First-principles data

rutile SnO2 [P42/mnm], In on Sn's site, charge +1, spin 1, about C2v symmetry, nucleus: Sn with 6 O at 2.05 to 2.08 Å, 3.64 Å from the atom with the most spin, mean of 4 alike
functional: DD-PBE0 on HSE06 geometries
remark: the isotropic part lacks core polarization
isotropic component of the tin-119 hyperfine tensor: 8.48 MHz
¹¹⁹Sn dipolar hyperfine coupling T (A∥ = a_iso + 2T): -0.52 MHz